Calculated properties

According to r²SCAN+rVV10, Ag3Cl6In in P-31c has a net magnetic moment μ of 0.00 μB per atom. According to r2SCAN meta-GGA, alpha-Ti in P63/mmc has a net magnetic moment μ of 0.00 μB per atom.